First-principles data

clean Si(111)-2x2, adatom model, reaction GeH3SiH3(g) → GeH3* + SiH3* (dissociative adsorption; GeH3 goes to the Si adatom and SiH3 to the Si rest atom) at an adatom and the nearest rest atom (bare Si and bare Si), cell cross-section 1.54 nm² parallel to the surface by r2SCAN+rVV10 (remark: this method missed its lab check on barriers) → ΔE‡ (from the adsorbed state) 0.44 eV, apparent activation energy (TS relative to the separated reactants) 0.07 eV, energy barrier of the reverse step 2.23 eV, overall energy barrier (largest rise from any state to a later one) 0.44 eV